compound; symmetry; case; functional; remark; result
Cu2HgSnSe3Te; Cm, No. 8; -; DFT-PBEsol; -; density of states within about 0.2 eV of the Fermi level 0.089 states/eV per atom
NiCo2SiGe; P-6m2; at 6 GPa; DFT (r2SCAN); -; "density of states within about 0.2 eV of the Fermi level 0.832 states/eV per atom; Drude plasma energy (mean over directions) 4.231 eV; Drude plasma energy (in the basal plane) 4.609 eV; Drude plasma energy (along c) 3.349 eV; resistivity times mean free path, ρλ (mean over directions) 10.73 10⁻¹⁶ Ω m²; resistivity times mean free path, ρλ (in the basal plane) 9.460 10⁻¹⁶ Ω m²"
A15 V3Ir; Pm-3n; -; LAK; -; density of states within about 0.2 eV of the Fermi level 0.440 states/eV per atom
TiNbSnC; P-3m1, No. 164; -; DFT (LDA); -; density of states within about 0.2 eV of the Fermi level 0.458 states/eV per atom
Zr2Al; I4/mcm, No. 140; -; DFT (r2SCAN); -; density of states within about 0.2 eV of the Fermi level 1.044 states/eV per atom
TaV2MoP4; Pmm2; -; DFT-PBEsol; -; "density of states within about 0.2 eV of the Fermi level 0.424 states/eV per atom; shear modulus (Hill average) 132.1 GPa; Young's modulus (Hill average) 326.2 GPa; Poisson's ratio (Hill average) 0.234; longitudinal speed of sound in a polycrystal 7.117 km/s; transverse speed of sound in a polycrystal 4.192 km/s"
ScAgCuIn; F-43m, No. 216; -; hybrid DFT (HSE06); -; "density of states within about 0.2 eV of the Fermi level 0.300 states/eV per atom; mean Fermi velocity 7.320 10⁵ m/s; shear modulus (Hill average) 37.33 GPa; Young's modulus (Hill average) 98.97 GPa; elastic constant C11 115.1 GPa; elastic constant C12 84.23 GPa"
TiAl3-type TaPt3; -; -; DFT-PBEsol; -; "density of states within about 0.2 eV of the Fermi level 0.387 states/eV per atom; mean Fermi velocity 5.349 10⁵ m/s; shear modulus (Hill average) 126.2 GPa; Young's modulus (Hill average) 331.3 GPa; elastic constant C11 406.8 GPa; elastic constant C12 243.0 GPa"
Fe; Fm-3m, No. 225; -; TPSS; doubtful; "density of states within about 0.2 eV of the Fermi level 1.646 states/eV per atom; mean Fermi velocity 3.708 10⁵ m/s"
WPd2In; P4/mmm; -; HSE12s+SOC; -; density of states within about 0.2 eV of the Fermi level 0.508 states/eV per atom
La3RuZn2; P4/mmm; -2.4% biaxial strain in the (001) plane; LAK; -; density of states within about 0.2 eV of the Fermi level 0.891 states/eV per atom
Ta2ZrC3; Immm, No. 71; -; hybrid DFT (HSE06); -; density of states within about 0.2 eV of the Fermi level 0.240 states/eV per atom
Na2Rh; Fm-3m, No. 225; at 2 GPa; DFT-PBEsol; -; "density of states within about 0.2 eV of the Fermi level 1.817 states/eV per atom; mean Fermi velocity 1.380 10⁵ m/s; largest spin moment on one atom 0.000 μB; spin polarisation near the Fermi level -50.86 %"
Nb2MoAu2; I4/mmm; -; hybrid DFT (HSE06); -; density of states within about 0.2 eV of the Fermi level 0.422 states/eV per atom
In2NAs; P3m1, No. 156; +3% biaxial strain in the (10-10) plane; TM; -; density of states within about 0.2 eV of the Fermi level 0.194 states/eV per atom
ZrC2; P6/mmm, No. 191; -; AM05; -; "density of states within about 0.2 eV of the Fermi level 0.286 states/eV per atom; mean Fermi velocity 8.764 10⁵ m/s"
BaPtSn3; I4mm; on the lattice of BaPtGe3; LDA (VWN); -; density of states within about 0.2 eV of the Fermi level 0.286 states/eV per atom
C15b ZrNi5; -; -; r2SCAN+rVV10; doubtful: the cells may be in different spin or electronic states, so their differences needn't come from the stated change; density of states within about 0.2 eV of the Fermi level 0.760 states/eV per atom
Hf2GaAs3; P-4m2; -; SCAN; -; density of states within about 0.2 eV of the Fermi level 0.303 states/eV per atom
NbPtS2Se2; P-3m1, No. 164; -; r2SCAN+SOC; -; density of states within about 0.2 eV of the Fermi level 0.442 states/eV per atom
VCu3; Fm-3m, No. 225; -; MS-PBEl; -; "density of states within about 0.2 eV of the Fermi level 0.547 states/eV per atom; mean Fermi velocity 3.041 10⁵ m/s"
ZrTiVS6; Cm, No. 8; -; rVV10; -; "density of states within about 0.2 eV of the Fermi level 0.499 states/eV per atom; spin polarisation near the Fermi level 90.22 %; largest spin moment on one atom 0.924 μB"
VGaO3; R-3, No. 148; -; DFT-PBEsol; -; "density of states within about 0.2 eV of the Fermi level 0.577 states/eV per atom; spin polarisation near the Fermi level 99.96 %; largest spin moment on one atom 1.555 μB"
Sr2ZrNbO6; Pm, No. 6; on the lattice of Sr2ZrTiO6; hybrid DFT (HSE06); -; density of states within about 0.2 eV of the Fermi level 0.123 states/eV per atom
Ge9C; R3m, No. 160; +0.8% uniaxial strain along [0001]; DFT-PBEsol; -; "density of states within about 0.2 eV of the Fermi level 0.084 states/eV per atom; energy relative to the unstrained cell 0.665 meV/atom; uniaxial stress, positive in tension 1.269 GPa"
BaLa2Pt; R3m, No. 160; on the lattice of BaLa2Co; LAK; -; "density of states within about 0.2 eV of the Fermi level 1.159 states/eV per atom; mean Fermi velocity 1.910 10⁵ m/s"
WH; P63/mmc; -1.5% biaxial strain in the (0001) plane; TASK; -; "density of states within about 0.2 eV of the Fermi level 0.312 states/eV per atom; mean Fermi velocity 5.185 10⁵ m/s"
L12 Pt3Ni; Pm-3m; +2.25% shear strain between [110] and [001]; optB88-vdW; -; "density of states within about 0.2 eV of the Fermi level 1.674 states/eV per atom; mean Fermi velocity 2.780 10⁵ m/s; largest spin moment on one atom 0.718 μB; shear stress 2.141 GPa"
Mo2AlRh; I4/mmm, No. 139; -; DFT-PBEsol; -; "density of states within about 0.2 eV of the Fermi level 0.607 states/eV per atom; mean Fermi velocity 5.356 10⁵ m/s; Drude plasma energy (mean over directions) 6.238 eV; Drude plasma energy (in the basal plane) 6.535 eV; Drude plasma energy (along c) 5.597 eV; resistivity times mean free path, ρλ (mean over directions) 8.199 10⁻¹⁶ Ω m²"
MgScCu4; F-43m, No. 216; -1% uniaxial strain along [111]; DFT (r2SCAN); -; "density of states within about 0.2 eV of the Fermi level 0.488 states/eV per atom; energy relative to the unstrained cell 0.854 meV/atom; uniaxial stress, positive in tension -1.881 GPa"
Sc4PSe3; Pm-3m, No. 221; +1% biaxial strain in the (111) plane; HSE03; doubtful; density of states within about 0.2 eV of the Fermi level 0.497 states/eV per atom
B11 TiAg; -; -; optB88-vdW; doubtful: the average over energy may be far from the value at the Fermi level itself, and can even change the other way; density of states within about 0.2 eV of the Fermi level 0.542 states/eV per atom